Simulation summary

An O atom (bonded to 2 Ga and 2 Zn; 2.54 Å from the defect) at an O vacancy holding one H (charge +1; as H on metal; the missing O was bonded to 2 In, 1 Ga and 1 Zn; nearest metals In at 2.1 Å, Zn at 2.2 Å, Ga at 2.2 Å, In at 2.8 Å and Ga at 3.3 Å) in amorphous InGaZnO4 quenched at 3 K/ps was studied in DFT-r2SCAN (remark: such values missed their lab check; a learned potential made the glass; includes a lasting rearrangement of the glass), where its ¹⁷O NMR quadrupolar coupling parameter C_Q equals 2.73 MHz and its asymmetry parameter of the nuclear quadrupole interaction equals 0.41.
Within DFT-r2SCAN, an O atom (neighbours Ga at 1.93 Å (which has 5 O), Zn at 1.98 Å (4 O), In at 2.20 Å (6 O), In at 2.26 Å (5 O); 2.48 Å from the defect) at an O vacancy holding one H (charge +1; as H on metal; the missing O was bonded to 3 In and 1 Zn; nearest metals In at 2.1 Å, In at 2.3 Å, Zn at 2.3 Å, In at 2.4 Å and Zn at 3.2 Å) in amorphous In-Ga-Zn-O (In:Ga:Zn = 4:2:3) (remark: such values missed their lab check; a learned potential made the glass; the sign means little, as η is near 1) is found to have a ¹⁷O NMR quadrupolar coupling parameter C_Q of -2.38 MHz and an asymmetry parameter of the nuclear quadrupole interaction of 0.93.
An O atom (bonded to 2 In and 2 Ga at 1.91 to 2.29 Å) in amorphous In-Ga oxide (In:Ga = 1:1) (defect-free, quenched sample 1) was studied in LAK on r²SCAN geometries (remark: such values missed their lab check; a learned potential made the glass), where its ¹⁷O NMR quadrupolar coupling parameter C_Q equals -2.63 MHz.
An O atom (bonded to 1 In, 1 Ga and 1 Zn; 3.83 Å from the defect) at an O vacancy (charge +2; the missing O was bonded to 2 In and 1 Zn; nearest metals In at 2.3 Å, In at 2.6 Å, Zn at 2.8 Å, Ga at 2.9 Å and Ga at 3.4 Å) in amorphous In-Ga-Zn-O (In:Ga:Zn = 3:2:1) was studied in HSE06 on r²SCAN geometries (remark: such values missed their lab check; a learned potential made the glass), where its ¹⁷O NMR quadrupolar coupling parameter C_Q equals -5.28 MHz.